- the gas-phase addition WO2Cl2 + H2O → WO(OH)2Cl2: r²SCAN-D4//ωB97X-D3(BJ) (remark: not checked against measurements) reaction enthalpy ΔHr (298 K) -49.0 kJ mol⁻¹